First-principles data

crystal & space group & system & functional & remark & result & experimental value \\
\hline
ZrSi5C6 & P-4m2 & - & DFT-PBEsol & doubtful: the cell is unstable against strain in DFT & C11 436.5 GPa; C12 32.36 GPa; C13 133.1 GPa; C33 350.3 GPa; C44 -211.2 GPa & - \\
VNbO4 & P21/m & +6.75% shear strain between [001] and [100] & DFT-PBEsol & - & density of states N(E) averaged over approximately EF ± 0.4 eV 0.338 states/eV per atom; spin polarization ratio near the Fermi energy 68.07 %; max. atomic spin moment ms 1.530 μB; ΔE vs. the undeformed cell 5.220 meV per atom; shear stress 1.456 GPa & - \\
cubic LiAlC₄N₄ & P4̄3m, #215 & - & DFT-HSE06 & - & volume per atom 21.0 A^3/atom & - \\
trigonal Cs₂LiMnH₆ & P3̄m1, #164 & - & MS-B86bl & - & volume per atom 17.6 A^3/atom & - \\
α-Fe2O3 & R-3c & +1.12% shear strain between [11-20] and [0001] & MS-B86bl & - & magnetic moment 1.99 μ_B/atom & unstrained Fe2O3 (α (hematite), R-3c): saturation moment per atom = 0.002 μB (in a saturating field, along perpendicular to [111], weak ferromagnetic moment of canted antiferromagnet) \\
orthorhombic HfZrSe₁₀ & Amm2, #38 & -2.4% biaxial strain in the (001) plane & r2SCAN+D3(BJ) & - & ΔE vs. the undeformed cell 12.62 meV per atom; average in-plane stress (tensile positive) -3.376 GPa & - \\
monoclinic Au₂InGaSe₂Te₂ & C2, #5 & - & DFT-r2SCAN & without LO-TO splitting & highest Γ-point phonon frequency 234 cm^-1 & - \\
orthorhombic Ag₂GeSTe₂ & Cmc2₁, #36 & +0.8% uniaxial strain along [100] & DFT-r2SCAN & - & photon energy at which the absorption coefficient reaches 10 μm⁻¹ 1.005 eV; R at 589 nm 30.56 %; n at 589 nm 2.958; optical constant k at λ = 589 nm 1.173; n at 193 nm 1.818; optical constant k at λ = 193 nm 1.975 & - \\